Compound, Space group, Theory, Result
GeHg2Sb4Si, I-4, r2SCAN meta-GGA, transmittance of daylight through a film 10 nm thick 27 %; plasmonic quality −ε1/ε2 at 633 nm 0.00; reflectance at 633 nm 41 %; contrast of the reflectance between polarisations at 633 nm 5 points; redness a* less yellowness b* 0.7
AlB4Cr3, Pmmm, r2SCAN meta-GGA, transmittance of daylight through a film 10 nm thick 24 %; plasmonic quality −ε1/ε2 at 532 nm 0.00; reflectance at 532 nm 50 %; contrast of the reflectance between polarisations at 532 nm 4 points
PdSe, P42/m, r2SCAN meta-GGA, transmittance of daylight through a film 10 nm thick 26 %; plasmonic quality −ε1/ε2 at 633 nm 0.00; reflectance at 633 nm 49 %; contrast of the reflectance between polarisations at 633 nm 0 points; mean ε2 of the transitions between bands from 800 to 2500 nm 14.9; mean absorption of a small sphere in water from 700 to 1350 nm 3.3 μm² per μm³
AsBiIn2, I-42d, r²SCAN+rVV10, transmittance of daylight through a film 10 nm thick 34 %; plasmonic quality −ε1/ε2 at 1064 nm 0.00; reflectance at 1064 nm 42 %; contrast of the reflectance between polarisations at 1064 nm 1 points
Sc4Al2O, I4/mmm, r2SCAN meta-GGA, transmittance of daylight through a film 10 nm thick 31 %; plasmonic quality −ε1/ε2 at 633 nm 0.05; reflectance at 633 nm 52 %; contrast of the reflectance between polarisations at 633 nm 0 points; mean ε2 of the transitions between bands from 800 to 2500 nm 35.2; mean absorption of a small sphere in water from 700 to 1350 nm 5.6 μm² per μm³
Bi2Te, P-3m1, r²SCAN+rVV10, transmittance of daylight through a film 10 nm thick 8 %; plasmonic quality −ε1/ε2 at 633 nm 0.00; reflectance at 633 nm 67 %; contrast of the reflectance between polarisations at 633 nm 1 points; mean ε2 of the transitions between bands from 800 to 2500 nm 39.0; mean absorption of a small sphere in water from 700 to 1350 nm 2.4 μm² per μm³
HfTe5, Cmcm, r2SCAN meta-GGA, transmittance of daylight through a film 10 nm thick 43 %; plasmonic quality −ε1/ε2 at 633 nm 0.00; reflectance at 633 nm 47 %; contrast of the reflectance between polarisations at 633 nm 32 points; mean ε2 of the transitions between bands from 800 to 2500 nm 33.5; mean absorption of a small sphere in water from 700 to 1350 nm 3.7 μm² per μm³
Tl2Mn2O7, Fd-3m, r2SCAN meta-GGA, transmittance of daylight through a film 10 nm thick 58 %; plasmonic quality −ε1/ε2 at 633 nm 0.00; reflectance at 633 nm 30 %; contrast of the reflectance between polarisations at 633 nm 0 points
La2O5Sc2, Imma, r2SCAN meta-GGA, transmittance of daylight through a film 10 nm thick 74 %; plasmonic quality −ε1/ε2 at 633 nm 0.00; reflectance at 633 nm 18 %; contrast of the reflectance between polarisations at 633 nm 11 points; mean ε2 of the transitions between bands from 800 to 2500 nm 4.2; mean absorption of a small sphere in water from 700 to 1350 nm 6.7 μm² per μm³
As3In4Sb, P-43m, r²SCAN+rVV10, transmittance of daylight through a film 10 nm thick 36 %; plasmonic quality −ε1/ε2 at 633 nm 0.00; reflectance at 633 nm 41 %; contrast of the reflectance between polarisations at 633 nm 0 points
AsCu3S2Se2, C2, r2SCAN meta-GGA, transmittance of daylight through a film 10 nm thick 48 %; plasmonic quality −ε1/ε2 at 633 nm 0.00; reflectance at 633 nm 31 %; contrast of the reflectance between polarisations at 633 nm 6 points; redness a* less yellowness b* 6.3
SnMoO4, I41md, r2SCAN meta-GGA, transmittance of daylight through a film 10 nm thick 95 %; plasmonic quality −ε1/ε2 at 633 nm 0.00; reflectance at 633 nm 10 %; contrast of the reflectance between polarisations at 633 nm 8 points; mean ε2 of the transitions between bands from 800 to 2500 nm 6.0; mean absorption of a small sphere in water from 700 to 1350 nm 11.2 μm² per μm³
BiIn2Sb, I-42d, r2SCAN meta-GGA, transmittance of daylight through a film 10 nm thick 37 %; plasmonic quality −ε1/ε2 at 633 nm 0.00; reflectance at 633 nm 42 %; contrast of the reflectance between polarisations at 633 nm 0 points
Sc6Se5S, C2/m, r2SCAN meta-GGA, transmittance of daylight through a film 10 nm thick 61 %; plasmonic quality −ε1/ε2 at 633 nm 0.65; reflectance at 633 nm 55 %; contrast of the reflectance between polarisations at 633 nm 5 points; mean ε2 of the transitions between bands from 800 to 2500 nm 39.9; mean absorption of a small sphere in water from 700 to 1350 nm 6.7 μm² per μm³
Te4V2Zr, C2/m, r²SCAN+rVV10, transmittance of daylight through a film 10 nm thick 42 %; plasmonic quality −ε1/ε2 at 633 nm 0.00; reflectance at 633 nm 34 %; contrast of the reflectance between polarisations at 633 nm 0 points; mean ε2 of the transitions between bands from 800 to 2500 nm 13.3; mean absorption of a small sphere in water from 700 to 1350 nm 5.2 μm² per μm³
CoFeSi2, P21, r2SCAN meta-GGA, transmittance of daylight through a film 10 nm thick 26 %; plasmonic quality −ε1/ε2 at 633 nm 0.00; reflectance at 633 nm 43 %; contrast of the reflectance between polarisations at 633 nm 2 points; mean ε2 of the transitions between bands from 800 to 2500 nm 20.0; mean absorption of a small sphere in water from 700 to 1350 nm 4.02 μm² per μm³
TiCrC2, P63/mmc, r2SCAN meta-GGA, transmittance of daylight through a film 10 nm thick 20 %; plasmonic quality −ε1/ε2 at 633 nm 0.00; reflectance at 633 nm 59 %; contrast of the reflectance between polarisations at 633 nm 6 points